{"compound": "a-InGaZnO4 at a low density of 4.75 g/cm³", "system": "O atom (bonded to 2 In, 1 Ga and 1 Zn; to 2 In and 1 Ga without the defect; 3.99 Å from the defect) at interstitial H (charge +1; as a hydroxyl; nearest metals Zn at 2.4 Å, In at 2.5 Å, Zn at 2.6 Å, Ga at 3.3 Å and Ga at 3.7 Å)", "method": "HSE06 on r²SCAN geometries", "remark": "such values missed their lab check; a learned potential made the glass", "¹⁷O quadrupole coupling constant (C_Q) [MHz]": 2.54}